Calculated properties

When CdCu3SnSiO8 (space group R3m, #160) (-2% biaxial strain parallel to (0001)) is calculated with PBEsol, the unit cell dimension a is 5.656 angstrom, the unit-cell parameter c is 16.73 angstrom, the mass per unit volume is 6.209 g/cm3, the nearest-neighbor distance averaged over all atoms is 1.855 angstrom, the min. Cu–1NN distance is 1.929 angstrom and the longest Cu–neighbour distance in the first coordination sphere is 2.297 angstrom.